SrYPt₂As₂ (P6₃/mmc, hexagonal) | r2SCAN | ħω_p 3.9 eV | vF,rms 0.65 ×10⁶ m/s | N(EF) for both spins 0.30 per eV per atom | electron-phonon coupling parameter λep 0.43 | transport electron-phonon coupling constant 0.43 | λtr-weighted median phonon energy 9.9 meV